compound & space group & theory & density of states within about 0.2 eV of the Fermi level [states/eV per atom] & mean Fermi velocity [10⁵ m/s] & energy relative to the P-62m structure [meV/atom] \\
\hline
Pd2Ge & I4/mmm, no. 139 & MS2 & 0.292 & 9.168 & 132.9 \\